According to MACE-MPA-0 (machine-learned potential), cubic LiTiPtGa (space group F-43m) (remark: without LO-TO splitting) has a highest phonon wavenumber at q = 0 (without LO–TO splitting) of 402 1/cm.

According to PET-OMAD-S (machine-learned potential), rhombohedral RbNa2Ag3P2 (space group R-3m) (remark: without LO-TO splitting) has a highest phonon wavenumber at q = 0 (without LO–TO splitting) of 326 1/cm.

At the PET-OMAD-S+D3(BJ) (machine-learned potential) level, orthorhombic C2H6IN (space group Pbca) (remark: doubtful: it relaxed to a cell whose proportions differ from the given one's by over 8%; without LO-TO splitting) shows a highest phonon wavenumber at q = 0 (without LO–TO splitting) of 3060 1/cm.

At the GGA-PBEsol level, cubic Pb2HfTiO6 (space group Fm-3m) (remark: without LO-TO splitting) shows a highest phonon wavenumber at q = 0 (without LO–TO splitting) of 831 1/cm.